{"formula": "transition state of the gas-phase reaction Hf(N(CH3)2)4 + cyclo[CH2SiH2CH2SiH2] → Hf(CH2SiH2CH2SiH2N(CH3)2)(N(CH3)2)3", "case": "singlet path; second reactant: a molecular model of a carbosilane ring of two Si; surface modeled: a low-k organosilicate", "xc": "ωB97X-D3(BJ)", "remark": "another of the model's groups binds in the highest saddle, which may lie too low", "breaking Hf–N bond length [Å]": 2.31, "Mayer bond order of the breaking Hf–N bond": 0.40, "breaking Si–C bond length [Å]": 2.14, "Mayer bond order of the breaking Si–C bond": 0.66, "length of the developing hafnium–carbon bond [Å]": 2.57, "Mayer bond order of the forming Hf-C bond": 0.35}
{"formula": "reactant complex of the gas-phase reaction Hf(N(CH3)2)3Cp + C6H5OH → Hf(OC6H5)(N(CH3)2)2Cp + HN(CH3)2", "case": "singlet; second reactant: a molecular model of a phenolic hydroxyl; surface modeled: an oxidised carbon mask, or a resist", "xc": "ωB97X-D3(BJ)", "r_Hf–N (bond cleaved in the reaction) [Å]": 2.11, "Mayer bond order of the Hf–N bond broken in the reaction": 0.82, "r_H–O (bond cleaved in the reaction) [Å]": 0.99, "Mayer bond order of the H–O bond broken in the reaction": 0.88, "r_Hf–O (bond formed during the reaction) [Å]": 3.46, "Mayer bond order (MBO) of the Hf–O bond created during the reaction": 0.09}
{"formula": "the gas-phase reaction Hf(CH3)2Cp2 + Si(NH2)4 → Hf(CH3)(NH2)Cp2 + Si(CH3)(NH2)3", "case": "second reactant: a molecular model of an amino group; surface modeled: silicon nitride", "xc": "ωB97X-D3(BJ)", "Hf–N internuclear separation for the new bond in the first-listed product [Å]": 2.06, "Mayer bond index for the Hf-N bond formed in the first product": 1.18, "Hirshfeld atomic charge of hafnium in product 1 [e]": 0.53, "Si–C internuclear separation for the new bond in the second-listed product [Å]": 1.87, "BO_Mayer(Si–C) of the new bond in product 2": 1.12, "q_Hirshfeld(Si) in product 2 [e]": 0.45}
{"formula": "gaseous Hf(NH2)⁺", "case": "singlet, cation of: amidohafnium", "xc": "ωB97X-D3(BJ)", "distance between the hafnium and nitrogen atoms [Å]": 1.916}
{"formula": "transition state of the gas-phase reaction Hf(N(CH3)2)3Cp + SiH(NH2)3 → HfH(N(CH3)2)2Cp + Si(NH2)3(N(CH3)2)", "case": "singlet path, step 2 of 2; second reactant: a molecular model of a hydride on nitride; surface modeled: silicon nitride", "xc": "ωB97X-D3(BJ)", "r_Hf–N (bond cleaved in the reaction) [Å]": 2.21, "Mayer bond order of the Hf–N bond broken in the reaction": 0.68, "r_Si–H (bond cleaved in the reaction) [Å]": 1.50, "Mayer bond order of the Si–H bond broken in the reaction": 0.83, "r_Hf–H (bond formed during the reaction) [Å]": 2.38, "Mayer bond order (MBO) of the Hf–H bond created during the reaction": 0.14}
{"formula": "the first transition state in the aqueous cleavage of the Hf-N bond of Hf(OH)3-NH2 (a cluster model of the oxidised surface of a nitride of Hf) by H2O2 (keeping its O-O bond)", "case": "3 further explicit waters, etchant at 1 mol/L, a path on which the metal first binds the new group; at this point: Hf-O forms", "xc": "B3LYP-D4/C-PCM", "Hf–N distance to the leaving group [Å]": 2.392, "magnitude of the imaginary vibrational frequency [cm-1]": 32, "r(Hf–O, forming) [Å]": 3.367, "attack angle relative to the bond to the leaving group [°]": 86}
{"formula": "gaseous Hf(NH2)2", "case": "name: diamidohafnium", "xc": "ωB97X-D3(BJ)", "distance from central Hf to ligand N [Å]": 2.005, "θ(N–Hf–N) [°]": 132}
{"formula": "the second intermediate in the aqueous cleavage of the Hf-N bond of Hf(NH2)3-NHHf(NH2)3 (a cluster model of a nitrogen-rich nitride of Hf) by H2O2 (keeping its O-O bond)", "case": "3 further explicit waters, etchant at 1 mol/L, a path on which the metal first binds the new group; at this point: with the bond whole and a new group other than water on the metal", "xc": "B3LYP-D4/C-PCM", "Hf–N distance to the leaving group [Å]": 2.319}
{"formula": "second transition state in the aqueous cleavage of the Hf-N bond of Hf(NH2)3-NHHf(NH2)3 (a cluster model of a nitrogen-rich nitride of Hf) by H3PO4", "case": "3 further explicit waters, etchant at 1 mol/L, a path on which the metal first binds the new group; at this point: H transfer", "xc": "B3LYP-D4/C-PCM", "Hf–N distance to the leaving group [Å]": 2.114, "magnitude of the imaginary vibrational frequency [cm-1]": 931}
{"formula": "gaseous Hf(NHtBu)(OMe)3", "xc": "PBE0-D3(BJ)", "R(Hf-N), central atom-ligand [Å]": 2.037, "R(Hf-O), central atom-ligand [Å]": 1.920, "q_IAO of the central Hf [e]": 1.52, "QTAIM charge on the central Hf [e]": 2.63}